wurtzite Al0.75Sc0.25N doped with Ti (12.5% of cation sites), charge-compensated by cation vacancies (4.17% of cation sites), zero stress, single Al28Sc12Ti6N48 SQS, monodomain state
functional: HSE
remark: the same calculation in r2SCAN+rVV10 missed its lab check; uncertain, as one strain is very soft; functionals disagree widely
piezoelectric coefficient d33: 53.7 pm/V

clean ruthenium (0001) surface, (1-ethyl-1,4-cyclohexadiene)(ethylbenzene)ruthenium adsorbed on a full inhibitor layer of ethanol (bound by EtOH → C2H5O* + ½ H2; 5.7 per nm²), less one molecule per cell,, surface cell area 1.57 nm², p = 10 Pa
functional: transition-state theory on optB88-vdW//r2SCAN+rVV10
remark: not checked against measurements; the inhibitors move aside, over an unknown barrier; with estimated vibrations
log10 of the equilibrium fractional coverage of the molecular (non-dissociated) precursor state at 250 °C, ignoring its reactions: -7.7

molecular N2 interstitial defect in low-density a-InGaZnO4 (5.24 g/cc), vs. gas-phase N2, Fermi level set to the CB edge, site by a void, relaxed structure for q = 0: N2 molecule, zero metal coordination on each N
functional: HSE
remark: a learned potential made the glass; not checked against measurements; without dispersion; one site in one model
defect formation energy, q = 0: 0.43 eV

OH-terminated amorphous HfO2 (6.7 OH nm⁻²), reaction O-[C4H12NSi]* + Ru(EtCp)2 → O-Ru(EtCp)* + [C4H12NSi]EtCp (Ru(EtCp)2 = bis(ethylcyclopentadienyl)ruthenium) at a full inhibitor layer of bis(dimethylamino)dimethylsilane (bound by SiMe2(NMe2)2 + H* → SiC4H12N* + C2H7N; 1.7 per nm²), cell footprint 1.19 nm²
functional: rev-vdW-DF2//r2SCAN+rVV10
remark: not checked against measurements; from a constrained structure, not a true saddle; one patch of a glass that a learned potential made
apparent activation energy relative to the separated reactants: 4.48 eV
reaction barrier from the adsorbed state: 5.16 eV

alpha-quartz SiO2 (#154), vacancy–B defect pair (V_O–B_Si), net spin moment: 0 μB for charge +1, 1 μB for charge 0, metastable defect configuration for charge 0
functional: HSE
(+1/0) charge transition level above the VBM: 5.21 eV
(+1/0) charge transition level below the CBM: 2.62 eV

4H-SiC (P63mc), O on C's site, 4H polytype, charge +2, on the C site with 4 Si at 1.88 to 1.90 Å, atom: Si with 3 C at 1.84 Å and 1 O at 2.00 Å, 2.0 Å from the defect
functional: r²SCAN
ground-state q_Bader(Si): 2.75 e
change in Si Bader charge relative to the perfect crystal: 0.01 e

Si-I, O–Al defect pair (O_i–Al_Si), charge 0, spin 1/2, about Cs symmetry, nucleus: Si with 3 Si at 2.32 to 2.35 Å and 1 Al at 2.39 Å, 4.17 Å from the atom with the most spin, mean of 2 alike
functional: PBEsol on HSE06 geometries
remark: this charge is never the stable one; probably depends on the cell's size; sensitive to the k-mesh
local spin population from Voronoi analysis: 0.021 electrons

reaction Ir(MeCp)(chd)(g) + 12 HCOOH(g) → Ir(s) + 24 CO(g) + 39/2 H2(g), chd: 1,3-cyclohexadiene
functional: r2SCAN+rVV10//rev-vdW-DF2
remark: this method missed its lab check, putting depositions too far uphill
E_elec(products) − E_elec(reactants): 31.45 eV
free energy change of the reaction at 200 °C, 1 bar of each gas: 6.06 eV
free energy change of the reaction at 300 °C, 1 bar of each gas: 1.83 eV
free energy change of the reaction at 400 °C, 1 bar of each gas: -2.43 eV